| crystal | case | functional | result |
|---|---|---|---|
| pair of neutral K and Sc atoms in vacuum | lowest of the calculated electronic states | scalar-relativistic r2SCAN | E(HOMO) at a distance of 0.5 Å -5.19 eV; E(HOMO) at a distance of 0.6 Å -5.95 eV; E(HOMO) at a distance of 0.7 Å -5.46 eV; E(HOMO) at a distance of 0.8 Å -4.18 eV; E(HOMO) at a distance of 0.9 Å -4.37 eV; E(HOMO) at a distance of 1 Å -3.92 eV |
| pair of neutral K and Ba atoms in vacuum | lowest of the calculated electronic states | scalar-relativistic r2SCAN | E(HOMO) at a distance of 0.25 Å -5.16 eV; E(HOMO) at a distance of 0.3 Å -4.83 eV; E(HOMO) at a distance of 0.35 Å -4.01 eV; E(HOMO) at a distance of 0.4 Å -3.98 eV; E(HOMO) at a distance of 0.45 Å -3.85 eV; E(HOMO) at a distance of 0.5 Å -3.36 eV |
| pair of neutral Xe and Hf atoms in vacuum | lowest of the calculated electronic states | scalar-relativistic r2SCAN | E(HOMO) at a distance of 0.9 Å -3.96 eV; E(HOMO) at a distance of 1 Å -4.15 eV; E(HOMO) at a distance of 1.1 Å -4.40 eV; E(HOMO) at a distance of 1.2 Å -3.71 eV; E(HOMO) at a distance of 1.3 Å -3.46 eV; E(HOMO) at a distance of 1.4 Å -3.23 eV |
| pair of neutral Mn and Ba atoms in vacuum | lowest of the calculated electronic states | scalar-relativistic r2SCAN | E(HOMO) at a distance of 2.2 Å -3.28 eV; E(HOMO) at a distance of 2.4 Å -2.98 eV; E(HOMO) at a distance of 2.6 Å -2.66 eV |
| pair of neutral He and W atoms in vacuum | lowest of the calculated electronic states | scalar-relativistic r2SCAN | E(HOMO) at a distance of 1.4 Å -4.13 eV; E(HOMO) at a distance of 1.5 Å -4.12 eV; E(HOMO) at a distance of 1.6 Å -3.32 eV; E(HOMO) at a distance of 1.8 Å -3.56 eV; E(HOMO) at a distance of 2 Å -3.78 eV; E(HOMO) at a distance of 2.2 Å -3.94 eV |
| an isolated pair of neutral Cu and Os atoms | lowest electronic state found | scalar-relativistic r2SCAN | E(HOMO) at a distance of 0.35 Å -5.57 eV; E(HOMO) at a distance of 0.4 Å -5.43 eV; E(HOMO) at a distance of 0.45 Å -5.46 eV; E(HOMO) at a distance of 0.5 Å -5.42 eV; E(HOMO) at a distance of 0.6 Å -4.95 eV; E(HOMO) at a distance of 0.7 Å -4.36 eV |
| pair of neutral Cr and Se atoms in vacuum | lowest of the calculated electronic states | scalar-relativistic r2SCAN | E(HOMO) at a distance of 0.25 Å -3.23 eV; E(HOMO) at a distance of 0.3 Å -3.56 eV; E(HOMO) at a distance of 0.35 Å -3.65 eV; E(HOMO) at a distance of 0.4 Å -4.75 eV; E(HOMO) at a distance of 0.45 Å -4.73 eV; E(HOMO) at a distance of 0.5 Å -4.62 eV |
| pair of neutral Mn and As atoms in vacuum | lowest of the calculated electronic states | scalar-relativistic r2SCAN | E(HOMO) at a distance of 2 Å -4.36 eV; E(HOMO) at a distance of 2.2 Å -4.30 eV |